* C5H5FBrN in P21/m: HSE06+D3 shortest N–neighbor distance in the first coordination shell 1.066 angstrom, maximum distance from N to its first-shell neighbors 1.066 angstrom
* monoclinic Hf4CN3 in No. 15: r²SCAN shortest N–neighbor distance in the first coordination shell 2.261 angstrom, maximum distance from N to its first-shell neighbors 2.301 angstrom
* C6H8Cl2N2Pd in P2/c: r2SCAN+rVV10 shortest N–neighbor distance in the first coordination shell 1.024 angstrom, maximum distance from N to its first-shell neighbors 1.029 angstrom